Formula	Space group	System	Theory	Change of the net moment by a vacancy [μB]
Gd<sub>4</sub>Mo<sub>4</sub>O<sub>11</sub>	Pbam	neutral V<sub>Mo</sub>	DFT (r2SCAN)	0.08
rutile MoO2	P42/mnm	neutral Mo vacancy	r2SCAN+U	-6